{"formula": "Ba3Sr", "sg": "I4/mmm", "xc": "MACE-MPA-0 (machine-learned potential)", "volume per atom [Å3/atom]": 61}
{"formula": "Tl2Sn2S3", "sg": "C2/m", "xc": "DFT (r2SCAN)", "ρ [g/cm³]": 6.392, "average nearest-neighbour interatomic distance [Å]": 2.714, "lattice parameter a [Å]": 13.51, "cell parameter along the b axis [Å]": 4.105, "unit cell dimension c [Å]": 7.008, "angle β between the conventional lattice vectors a and c [deg]": 97.01, "measured": "Tl2Sn2S3 (monoclinic): density = 6.54 g/cm³"}
{"formula": "Li2CrOF5", "sg": "Cm", "case": "lattice fixed to that of Li2MoOF5", "xc": "DFT (r2SCAN)", "average nearest-neighbour interatomic distance [Å]": 1.805, "average first-shell bond length around the Cr site [Å]": 1.557}
{"formula": "HfWNbC3", "sg": "I4mm", "xc": "hybrid DFT (HSE06)", "calculated Eg [eV]": 0.0}